Computed values

monoclinic Y₂Al₂Ge₃ (C2/m, no. 12) by r2SCAN → mean interband ε2 from 800 to 2500 nm 21
SrRh6Si4 (P-6m2) by r2SCAN → mean interband ε2 from 800 to 2500 nm 30
tetragonal YTaIr₂Al (I4̄m2, no. 119) by r2SCAN → mean interband ε2 from 800 to 2500 nm 35
tetragonal CaAg₄Au₄ (I4/mmm, no. 139) by r2SCAN → mean interband ε2 from 800 to 2500 nm 28
Ta2W (I4/mmm) by r2SCAN → mean interband ε2 from 800 to 2500 nm 26
monoclinic Hf₅In₂ (C2/m, no. 12) by r2SCAN → mean interband ε2 from 800 to 2500 nm 37
Mg2RuAl3 (P63/mmc) by r2SCAN → mean interband ε2 from 800 to 2500 nm 33
monoclinic Sc₂NiGe₃ (Cm, no. 8) by r2SCAN → mean interband ε2 from 800 to 2500 nm 44
tetragonal TaNb₁₄Sn (P4/mmm, no. 123) by r2SCAN → mean interband ε2 from 800 to 2500 nm 54
hexagonal La₂Ga₃Ge (P6̄m2, no. 187) by r2SCAN → mean interband ε2 from 800 to 2500 nm 17
orthorhombic ScHf₅Ir₆ (Immm, no. 71) by r2SCAN → mean interband ε2 from 800 to 2500 nm 30
orthorhombic ZrTa₂P (Cmcm, no. 63) by r2SCAN → mean interband ε2 from 800 to 2500 nm 32